First-principles data

Calculations on Pd$_3$PtGe$_2$Ga$_2$ (Pm, monoclinic) with SevenNet-l3i5 (machine-learned potential) yield a volume of 16.7 Å³ per atom.